{"compound": "ZrSiC2", "space_group": "P3m1", "method": "GGA-PBE", "density ρ [g/cm3]": 4.422, "mean NN distance [Å]": 1.991, "a-axis length [Å]": 3.342, "lattice constant c [Å]": 11.13, "average of the 4 shortest interatomic distances from the Zr site [Å]": 2.149}
{"compound": "Sn4TaS9Se", "space_group": "P3m1, no. 156", "method": "r²SCAN", "remark": "doubtful: it includes the strain energy of another functional's geometry", "heat of formation [eV per atom]": -0.6}
{"compound": "PtPd2Fe", "space_group": "Fmmm, no. 69", "system": "(100)-layered antiferromagnetic order", "method": "r²SCAN", "total magnetic moment per atom [μ_B/atom]": 0.0}
{"compound": "AlIn3P3As", "space_group": "Cm, no. 8", "method": "GGA-PBEsol", "a-axis length [Å]": 8.249, "b lattice parameter [Å]": 8.231, "lattice constant c [Å]": 7.115, "density ρ [g/cm3]": 4.540, "mean NN distance [Å]": 2.449}
{"compound": "SnSi2", "space_group": "Imm2, no. 44", "system": "under +2.25% shear between [010] and [001]", "method": "PBE0@PBE", "calculated bandgap [eV]": 1.4}
{"compound": "ZnS", "system": "nanosheet", "method": "LDA", "calculated bandgap [eV]": 2.4}
{"compound": "TiSi7C8", "space_group": "P3m1, no. 156", "method": "HSE", "calculated minimum direct band gap [eV]": 2.333}
{"compound": "SnZrSr2O6", "space_group": "C2/m, no. 12", "system": "(001)-plane biaxial strain: +1.5%", "method": "GGA-PBE", "a-axis length [Å]": 10.22, "b lattice parameter [Å]": 5.919, "lattice constant c [Å]": 5.834, "density ρ [g/cm3]": 5.606, "mean NN distance [Å]": 2.190, "distance from tin to the closest atom in its first coordination shell [Å]": 2.101}